Simulation summary

| crystal | symmetry | case | theory | remark | result |
|---|---|---|---|---|---|
| Ba2TiSnO6 | Fm-3m | Se substituting for O, 1 in 24 | r²SCAN | doubtful | mean distance from the doped site to its 2 nearest neighbours 2.398 Å; change in volume per atom 5.736 % |
| 6H hexagonal perovskite Ta2SrBa3O9 | - | S atom occupying an O lattice site (SO) (5-fold site), 1 in 18 | HSE | - | mean distance from the doped site to its 2 nearest neighbours 2.664 Å; change in volume per atom 1.668 % |
| RuBa2O2Se2 | No. 12 | As atom occupying a Se lattice site (AsSe), 25% As | r²SCAN | doubtful: the cells may differ in a second way, such as a distortion that only some of them made, so their differences needn't come from the stated change | mean distance from the doped site to its 2 nearest neighbours 2.440 Å |
| SbAuF6 | P-1 | Cl substituting for F (site 2 of 3), 1 in 24 | GGA-PBEsol | - | mean distance from the doped site to its 2 nearest neighbours 2.331 Å; change in volume per atom 2.259 % |
| FrY2F7 | Cmmm | S substituting for F (site 2 of 3), 1 in 21 | HSE | - | mean distance from the doped site to its 2 nearest neighbours 2.702 Å; change in volume per atom 1.594 % |
| double perovskite barium ytterbium niobate | - | S atom occupying an O lattice site (SO), 1 in 18 | r²SCAN | - | mean distance from the doped site to its 2 nearest neighbours 2.493 Å; change in volume per atom 3.800 % |
| Cs2Se2O5 | No. 1 | Sb atom occupying a Se lattice site (SbSe) (6-fold site), 1 in 6 | GGA-PBEsol | - | mean distance from the doped site to its 2 nearest neighbours 1.889 Å; change in volume per atom -5.703 % |
| cesium calcium iodide | No. 167 | Se atom occupying an I lattice site (SeI), 1 in 18 | HSE | - | mean distance from the doped site to its 2 nearest neighbours 2.898 Å |
| Ni2Y2O7 | No. 227 | P atom occupying an O lattice site (PO) (next to 2 Ni), 1 in 28 | r²SCAN | - | mean distance from the doped site to its 2 nearest neighbours 1.662 Å; change in volume per atom 6.009 % |
| cubic thallium manganese chloride | - | I atom occupying a Cl lattice site (ICl), 1 in 18 | HSE | - | mean distance from the doped site to its 2 nearest neighbours 2.788 Å; change in volume per atom 2.769 % |
| sodium ferrite | No. 7 | F atom occupying an O lattice site (FO) (site 2 of 2), 1 in 16 | HSE | doubtful: the result may have an error that comes from the set-up or the analysis | mean distance from the doped site to its 2 nearest neighbours 2.076 Å |
| KTaO3 | Pm-3m | S substituting for O, 4.17% S | HSE | - | mean distance from the doped site to its 2 nearest neighbours 2.386 Å; change in volume per atom 7.016 % |
| silver metaborate | No. 122 | S atom occupying an O lattice site (SO), 1 in 16 | r²SCAN | - | mean distance from the doped site to its 2 nearest neighbours 2.236 Å; change in volume per atom 6.950 % |
| CuFrO | No. 63 | F atom occupying an O lattice site (FO), 25% F | r²SCAN | doubtful | mean distance from the doped site to its 2 nearest neighbours 1.982 Å; change in volume per atom 4.014 % |
| cubic double perovskite strontium aluminum tantalate | - | S atom occupying an O lattice site (SO), 1 in 24 | HSE | - | mean distance from the doped site to its 2 nearest neighbours 2.259 Å; change in volume per atom 4.064 % |
| 3R delafossite CuYO2 | - | Nb atom occupying a Cu lattice site (NbCu), 25% Nb | r²SCAN | doubtful: the cells may differ in a second way, such as a distortion that only some of them made, so their differences needn't come from the stated change | mean distance from the doped site to its 2 nearest neighbours 1.914 Å; change in volume per atom 2.845 % |